Calculated properties

tetragonal AlTaSiO6 (I4_1md, no. 109) by HSE06 → formation energy -2.87 eV per atom